Simulation summary

reaction Si(CH3)(N(C(CH3)(NCH(CH3)2))(CH(CH3)2))* → iPr-amd* + SiCH3* on Cu(111), iPr-amd: N,N'-diisopropylacetamidinate | optB88-vdW//rev-vdW-DF2 (remark: not checked against measurements) | surface reaction energy ΔE, each adsorbate in its own cell 0.30 eV
reaction Ir(acac)(CO)2* + O* → Ir(acac)(CO)* + CO2* on Ir(211), acac: acetylacetonate | r2SCAN+rVV10//rev-vdW-DF2 (remark: this method puts whole depositions too far uphill) | surface reaction energy ΔE, each adsorbate in its own cell 0.77 eV
SiBr₂I_ads → SiBr₂_ads + I_ads on silicon-terminated tetragonal MoSi₂(112) | optB88-vdW//rev-vdW-DF2 (remark: not checked against measurements) | surface reaction energy ΔE, each adsorbate in its own cell -0.38 eV
OSG network (SiCOH) of composition Si₂₂C₂₂O₃₃H₆₆ with as many CH3 groups as silicon atoms, reaction Si-O + HBr → Si-Br + H-O of one molecule with one Si-O bond, lowest found in a search over such bonds | PBE0-D3(BJ) on r2SCAN+rVV10 geometries (remark: the same calculation in r2SCAN+rVV10 missed its lab check on reaction energies; the glass is a bond-switching model) | ΔE_rxn (vs. free molecule + empty glass, negative = favourable) -0.32 eV
the reaction Ta(NH)F4* → Ta(NH)F3* + F* on N-terminated ε-TaN(10-11) | RPBE//rev-vdW-DF2 (remark: this method puts whole depositions too far uphill) | surface reaction energy ΔE, each adsorbate in its own cell -1.40 eV
amorphous HfO2 with 6.7 OH per nm², reaction O-H* + Hf(MeCp)2Me2 → O-Hf(MeCp)2Me* + CH4 (Hf(MeCp)2Me2 = dimethylbis(methylcyclopentadienyl)hafnium) at a full inhibitor layer of acetic acid (bound by AcOH + OH* → C2H3O2* + H2O; 6.7 per nm²), less one molecule per cell,, 1.19 nm² cell | r2SCAN+rVV10 (remark: not checked against measurements; a surface atom is drawn up, over an unknown barrier; one patch of a glass that a learned potential made) | ΔE_rxn (separated reactants → adsorbed products) -1.72 eV | ΔE_r for non-interacting reactants going to non-interacting products -1.61 eV
the reaction CH3O* → HCHO* + H* on Al/Rh-terminated RhAl(110) | RPBE//rev-vdW-DF2 (remark: not checked against measurements) | surface reaction energy ΔE, each adsorbate in its own cell 0.48 eV
CoCl₂* dissociation to CoCl* + Cl* on the CoAl(110) surface exposing both Al and Co | rev-vdW-DF2 (remark: this method puts whole depositions too far uphill; the program warned about an electronic state) | surface reaction energy ΔE, each adsorbate in its own cell -0.54 eV
cleavage of adsorbed C₂H₂ into adsorbed CHC and one H adatom on the Si-terminated (021) face of TiSi₂ in the C49 structure (lattice constants ordered a < c < b) | rev-vdW-DF2 (remark: not checked against measurements) | surface reaction energy ΔE, each adsorbate in its own cell 0.10 eV
*C₂H₄ + *O → *CH₂CH + *OH on Ru(0001) | optB88-vdW//rev-vdW-DF2 (remark: not checked against measurements) | surface reaction energy ΔE, each adsorbate in its own cell 0.43 eV
SiF₃(ads) → SiF₂(ads) + F(ads) on the Rh(211) surface | r2SCAN+rVV10//rev-vdW-DF2 (remark: not checked against measurements; the slab's lower magnetic state isn't used) | surface reaction energy ΔE, each adsorbate in its own cell 0.31 eV
the reaction SiH2F2* → SiH2F* + F* on Si-terminated NbSi2(10-12) | RPBE//rev-vdW-DF2 (remark: not checked against measurements) | surface reaction energy ΔE, each adsorbate in its own cell 0.07 eV